Simulation summary

ThSeF2 [Pmmn], in the unit cell of ThSF2 by SevenNet-l3i5 (machine-learned potential) -> compression modulus 141 GPa
Ga4SnSb2Se [I-42m] by DFT (PBEsol) -> compression modulus 49 GPa
Ti2Mo2Ru [I4/mmm] by DFT (PBEsol) -> compression modulus 222 GPa
Rb2TaBr6 [Fm-3m] by DFT (PBEsol) -> compression modulus 14 GPa
Y2HfIr3 [P4/mmm] by DFT (PBEsol) -> compression modulus 160 GPa
YCuPb [P6_3/mmc] by SevenNet-0 (machine-learned potential) -> compression modulus 66 GPa
Ag2HgGeSeTe3 [Aem2], Cm ordered phase, 42% dissimilar pairs by PET-OMat-S (machine-learned potential) -> compression modulus 39 GPa
VGe [P213] by DFT (PBEsol) -> compression modulus 172 GPa
Gd3Pt2AuIn3 [P-62m] by DFT (PBEsol) -> compression modulus 102 GPa
InGaAl5P7 [R3m] by PET-OMat-S (machine-learned potential) -> compression modulus 78 GPa
HfTaV2Ge2 [P4mm] by DFT (PBEsol) -> compression modulus 187 GPa
CdHg2ZnTe4 [R3m] by DFT (PBEsol) -> compression modulus 43 GPa
ScAuSn [P-6m2] by PET-MAD-S 1.6 (machine-learned potential) -> compression modulus 86 GPa
Fe2S3N [Cc] by PET-OMat-S (machine-learned potential) -> compression modulus 160 GPa
HfZr2S2Se4 [P3m1] by vdW-DF2 -> compression modulus 30 GPa
ordered ZrS0.2Se1.8 [P3m1] by rVV10 -> compression modulus 36 GPa